According to r2SCAN, Hf2CuSi3 (Cmcm) has a formation energy per atom of -0.60 eV per atom.

According to r²SCAN+rVV10, PdIn2GeTe5 (P21, monoclinic) has a formation energy per atom of -0.29 eV per atom.

At the r2SCAN level, ScRuMoO6 (P42nm, tetragonal) shows a formation energy per atom of -2.26 eV per atom.

At the r2SCAN level, ReRu2OsIr4 (Amm2, orthorhombic) shows a formation energy per atom of -0.11 eV per atom.